polar Pca2₁ ZrO2 with cation-site fractions of 6.25% Al and 6.25% Ta ((001) film with εxx = εyy = -2% in the film plane, one Zr28Al2Ta2O64 SQS supercell, homogeneous reversal, former spacer layers carrying the polarization afterwards and former polar layers acting as spacers) was studied in HSE06 on r²SCAN+rVV10 geometries (remark: not checked against measurements), where its ferroelectric switching barrier equals 44.5 meV per formula unit.
Within DFT (r2SCAN), wurtzite Al0.75Sc0.25N with Zr on 6.25% of the cation sites and compensating vacancies on 2.08% of the cation sites ((0001) film at -3% biaxial strain, one quasi-random Al32Sc12Zr3N48 cell, uniform polarization reversal through the layered hexagonal structure) (remark: not checked against measurements) is found to have a ferroelectric switching barrier of 395.7 meV per formula unit, an energy difference between the reversed and initial states at fixed dopant positions of 8.9 meV per formula unit and a ferroelectric polarization Ps along c, half of the total reversal 2P_s of 121.2 μC cm⁻².